Relaxed structures from a DFT study of these cases:
- RbNbO3 (Amm2)
- perovskite RbNbO3; stress-free
- ilmenite-type RbNbO3; stress-free
- 4H hexagonal RbNbO3; stress-free
- defect-pyrochlore RbNbO3; stress-free

They can include metastable forms, forms that only their symmetry keeps from distorting, and reference structures, such as a clean host or a free molecule. Many lattices were held, and may come from another functional. Learned potentials proposed many of the starting structures, and made any amorphous part.

A crystal, started in the perovskite structure (RbNbO3), relaxed in r2SCAN+rVV10 with the lattice free:
{"group": "Pnma", "cell": {"a": 8.203, "b": 5.731, "c": 5.747}, "sites": [["Nb", "4c", 0.2341, 0.25, 0.7283], ["O", "4c", 0.0061, 0.25, 0.7497], ["O", "8d", 0.2498, 0.0027, 0.5099], ["Rb", "4c", 0.0002, 0.75, 0.7527]]}

A crystal, started in the perovskite structure (RbNbO3), relaxed in LDA with the lattice free:
{"group": "Pnma", "cell": {"a": 8.047, "b": 5.667, "c": 5.674}, "sites": [["Nb", "4c", 0.2386, 0.25, 0.7331], ["O", "4c", 0.0027, 0.25, 0.75], ["O", "8d", 0.2499, 0.0008, 0.5068], ["Rb", "4c", 0.0001, 0.75, 0.7515]]}

A crystal, started in the perovskite structure (RbNbO3), relaxed in PBEsol with the lattice free:
{"group": "Cm", "cell": {"a": 5.751, "b": 5.737, "c": 4.072, "beta": 90.21}, "sites": [["Nb", "2a", 0.4541, 0, 0.5196], ["O", "2a", 0.4822, 0, 0.9808], ["O", "4b", 0.2364, 0.2462, 0.4894], ["Rb", "2a", 0.4698, 0.5, 0.0029]]}

A crystal, started in the perovskite structure (RbNbO3), relaxed in PBEsol with the lattice free:
{"group": "Amm2", "cell": {"a": 3.984, "b": 5.799, "c": 5.829}, "sites": [["Nb", "2b", 0.5, 0, 0.5163], ["O", "2a", 0, 0, 0.4765], ["O", "4e", 0.5, 0.2427, 0.7263], ["Rb", "2a", 0, 0, 0.9969]]}

A crystal, started in the perovskite structure (RbNbO3), relaxed in PBEsol with the lattice free:
{"group": "Aem2", "cell": {"a": 4.024, "b": 7.984, "c": 8.388}, "sites": [["Nb", "4c", 0.4818, 0.25, 0.248], ["O", "4b", 0.5, 0, 0.2246], ["O", "4c", 0.0054, 0.25, 0.226], ["O", "4c", 0.4993, 0.25, 0.4668], ["Rb", "4a", 0, 0, 0.4867]]}

A crystal, started in the perovskite structure (RbNbO3), relaxed in PBEsol with the lattice free:
{"group": "Cmc2_1", "cell": {"a": 5.685, "b": 5.691, "c": 8.322}, "sites": [["Nb", "4a", 0, 0.485, 0.7644], ["O", "4a", 0, 0.4997, 0.9862], ["O", "8b", 0.2492, 0.2588, 0.7434], ["Rb", "4a", 0, 0.0026, 0.5036]]}

A crystal, started in the perovskite structure (RbNbO3), relaxed in r2SCAN+rVV10 with the lattice free:
{"group": "Amm2", "cell": {"a": 3.987, "b": 5.815, "c": 5.849}, "sites": [["Nb", "2a", 0, 0, 0.5533], ["O", "2b", 0.5, 0, 0.512], ["O", "4d", 0, 0.2419, 0.7616], ["Rb", "2b", 0.5, 0, 0.0327]]}

A crystal, started in the perovskite structure (RbNbO3), relaxed in LDA with the lattice free:
{"group": "Amm2", "cell": {"a": 3.973, "b": 5.705, "c": 5.719}, "sites": [["Nb", "2a", 0, 0, 0.5459], ["O", "2b", 0.5, 0, 0.5147], ["O", "4d", 0, 0.2463, 0.765], ["Rb", "2b", 0.5, 0, 0.0306]]}

A crystal, started in the perovskite structure (RbNbO3), relaxed in LDA with the lattice free:
{"group": "Aea2", "cell": {"a": 7.98, "b": 7.981, "c": 8.131}, "sites": [["Nb", "8b", 0.244, 0.2556, 0.7855], ["O", "8b", 0.0013, 0.25, 0.7683], ["O", "8b", 0.2499, 0.2489, 0.0149], ["O", "8b", 0.25, 0.498, 0.7684], ["Rb", "4a", 0, 0, 0.0265], ["Rb", "4a", 0, 0, 0.527]]}

A crystal, started in the ilmenite structure (RbNbO3), relaxed in PBEsol with the lattice free:
{"group": "R-3", "cell": {"a": 5.476, "c": 18.514}, "sites": [["Nb", "6c", 0, 0, 0.1569], ["O", "18f", 0.0065, 0.5599, 0.4364], ["Rb", "6c", 0, 0, 0.3657]]}

A crystal, started in the ilmenite structure (RbNbO3), loosely relaxed in r2SCAN+rVV10 with the lattice free:
{"group": "R-3", "cell": {"a": 5.485, "c": 18.462}, "sites": [["Nb", "6c", 0, 0, 0.1567], ["O", "18f", 0.0061, 0.5586, 0.4361], ["Rb", "6c", 0, 0, 0.3651]]}

A crystal, started in the ilmenite structure (RbNbO3), loosely relaxed in LDA with the lattice free:
{"group": "R-3", "cell": {"a": 5.431, "c": 18.084}, "sites": [["Nb", "6c", 0, 0, 0.1571], ["O", "18f", 0.0076, 0.5605, 0.4352], ["Rb", "6c", 0, 0, 0.3649]]}

A crystal, started in the hexagonal perovskite structure (RbNbO3), relaxed in PBEsol with the lattice free:
{"group": "C222_1", "cell": {"a": 6.032, "b": 10.253, "c": 9.674}, "sites": [["Nb", "8c", 0.0442, 0.165, 0.394], ["O", "4a", 0.0005, 0, 0], ["O", "4b", 0, 0.3019, 0.25], ["O", "8c", 0.2146, 0.0886, 0.2577], ["O", "8c", 0.239, 0.2514, 0.0033], ["Rb", "4a", 0.0289, 0.5, 0.5], ["Rb", "4b", 0, 0.1668, 0.75]]}

A crystal, started in the hexagonal perovskite structure (RbNbO3), loosely relaxed in r2SCAN+rVV10 with the lattice free:
{"group": "C222_1", "cell": {"a": 6.03, "b": 10.247, "c": 9.695}, "sites": [["Nb", "8c", 0.0449, 0.1649, 0.3941], ["O", "4a", 0.001, 0, 0], ["O", "4b", 0, 0.3019, 0.25], ["O", "8c", 0.2156, 0.0884, 0.2587], ["O", "8c", 0.2395, 0.2513, 0.0034], ["Rb", "4a", 0.0277, 0.5, 0.5], ["Rb", "4b", 0, 0.1674, 0.75]]}

A crystal, started in the hexagonal perovskite structure (RbNbO3), loosely relaxed in LDA with the lattice free:
{"group": "C222_1", "cell": {"a": 5.937, "b": 10.133, "c": 9.587}, "sites": [["Nb", "8c", 0.042, 0.1656, 0.3939], ["O", "4a", 0.0009, 0, 0.5], ["O", "4b", 0, 0.3047, 0.25], ["O", "8c", 0.2155, 0.0895, 0.2551], ["O", "8c", 0.2374, 0.2505, 0.0042], ["Rb", "4a", 0.028, 0.5, 0.5], ["Rb", "4b", 0, 0.1661, 0.75]]}

A crystal, started in the pyrochlore structure (RbNbO3), relaxed in PBEsol with the lattice free:
{"group": "Cc", "cell": {"a": 10.676, "b": 10.692, "c": 7.555, "beta": 134.92}, "sites": [["Nb", "4a", 0.1295, 0.2437, 0.7584], ["Nb", "4a", 0.3795, 0.0008, 0.2648], ["O", "4a", 0.0524, 0.3752, 0.8651], ["O", "4a", 0.0531, 0.3753, 0.4952], ["O", "4a", 0.1821, 0.1252, 0.995], ["O", "4a", 0.1825, 0.1252, 0.6249], ["O", "4a", 0.3672, 0.0601, 0.4945], ["O", "4a", 0.3679, 0.31, 0.9953], ["Rb", "4a", 0.1126, 0.2468, 0.2407], ["Rb", "4a", 0.3684, 0.4991, 0.7438]]}

A crystal, started in the pyrochlore structure (RbNbO3), loosely relaxed in r2SCAN+rVV10 with the lattice free:
{"group": "Cc", "cell": {"a": 10.69, "b": 10.704, "c": 7.567, "beta": 134.86}, "sites": [["Nb", "4a", 0.1334, 0.2431, 0.763], ["Nb", "4a", 0.3817, 0.0008, 0.2694], ["O", "4a", 0.0525, 0.3754, 0.8655], ["O", "4a", 0.0533, 0.3754, 0.4949], ["O", "4a", 0.1819, 0.1252, 0.9947], ["O", "4a", 0.1828, 0.1253, 0.6256], ["O", "4a", 0.3668, 0.0604, 0.4938], ["O", "4a", 0.3678, 0.3103, 0.9952], ["Rb", "4a", 0.1062, 0.2436, 0.2344], ["Rb", "4a", 0.3686, 0.4978, 0.7413]]}

A crystal, started in the pyrochlore structure (RbNbO3), loosely relaxed in LDA with the lattice free:
{"group": "Fd-3m", "origin": 2, "cell": {"a": 10.582}, "sites": [["Nb", "16d", 0, 0, 0.5], ["O", "48f", 0.0608, 0.375, 0.875], ["Rb", "16c", 0, 0, 0]]}
